| Formula | Symmetry | System | Functional | Remark | Result | lab value |
|---|---|---|---|---|---|---|
| AgCuAl(11-20) surface | P3m1 | 5.6 Å film | revPBE+D3(BJ) | - | density of states within about 0.2 eV of the Fermi level 0.382 states/eV per atom | - |
| CdHgZnTe3(11-20) surface | P3m1 | 9.0 Å film | PBEsol | - | mean distance to the nearest neighbour 2.678 Å; distance between the film's outermost nuclei 7.456 Å; shortest distance between two atoms 2.581 Å | - |
| Zn5SeTe4 | R3m | (11-20) surface, 4.2 Å film | r2SCAN | - | mean distance to the nearest neighbour 2.511 Å; distance between the film's outermost nuclei 2.675 Å; shortest distance between two atoms 2.376 Å | - |
| ordered Hf0.2Zr0.8N | C2/m | - | PBE | - | density of states within about 0.4 eV of the Fermi level 0.315 states/eV per atom | - |
| CdI2-type platinum(IV) selenide | - | free-standing 2D crystal, 2 layers | PBEsol | - | electron affinity 4.6 eV | - |
| Al2Si2O7(001) surface | C2/c | 13.2 Å film | HSE06@PBE | - | electron affinity 1.6 eV | - |
| W3MoSe4Te4 | Pm | neutral W-on-Te antisite (site 4 of 4), 24-atom cell, from the pure elements | MACE-MPA-0 (machine-learned potential) | doubtful: it includes the strain energy of another functional's geometry | formation energy 3.7 eV | - |
| Sn4S3Se2Te3 | Pm | Cl atom occupying a Se lattice site (Cl_Se) (site 1 of 2), 1 in 4 | PBE+D3(BJ) | - | density of states within about 0.4 eV of the Fermi level 0.282 states/eV per atom | - |
| CoNiAl2 | P21 | (001) surface, 13.7 Å film | PBEsol | - | surface energy 2.7 J/m2 | - |
| LiAg2(0001) surface | P-3m1 | 13.7 Å film | RPBE | - | work function 3.8 eV | - |
| Ga6PAs2Sb3 | Pm | - | PBE | - | calculated gap between filled and empty levels 0.000 eV | - |
| SnGeSSe3 | Pm | sheet, 2 layers | LDA | doubtful | electron affinity 5.8 eV | - |
| HfTiO4 | Pc | - | PBE | - | calculated band gap 2.9 eV | HfTiO4 (orthorhombic, Pbcn): optical gap 3.42 eV (nanostructure, nanocrystalline sputtered film, allowed indirect transition, optical transmission) |
| dititanium trioxide (Ti2O3) | R-3c | (0001)-oriented surface, 6.9 Å film | PBEsol+D3(BJ) | - | density of states within about 0.2 eV of the Fermi level 1.184 states/eV per atom | - |
| ordered Hf0.5Zr0.5Si | - | (010)-oriented film, about 11 Å thick (on the ordered crystal's own axes), with Ta for the outermost Zr | PBE | - | mean distance to the nearest neighbour 2.558 Å; height between the outermost atoms 9.484 Å; distance from a replaced site to the nearest atom of the rest of the film 2.515 Å | - |
| ordered Zr0.5Ti0.5O2(001) surface | C2/m | 7.2 Å film | PBEsol | - | ionization potential 6.3 eV | - |